First-principles data

Within r²SCAN, NbI2Br2 [C2/m] is found to have a clamped-ion permittivity ε_∞ computed with the r2SCAN functional of 6.85.